Computed values

| crystal | symmetry | method | result |
|---|---|---|---|
| cesium gadolinium vanadium oxide (Cs3GdV2O8) | #164 | r2SCAN meta-GGA | average spin moment per Gd atom including induced moments 7 μB |
| potassium copper titanium sulfide (KCuTiS3) | #11 | r2SCAN meta-GGA | volume 20.7 Å^3/atom |
| Sc4PS3 | #221 | r2SCAN meta-GGA | D(E_F) 0.45 per eV per atom |
| C18H28N4O2S2Si | #2 | r2SCAN+rVV10 | EFG V_zz (S) 19.6 ×10²¹ V/m²; S-site field-gradient asymmetry parameter 0.03; magnitude of the S quadrupole coupling constant 32.9 MHz; maximum sulfur nuclear quadrupole resonance (NQR) frequency 16.5 MHz |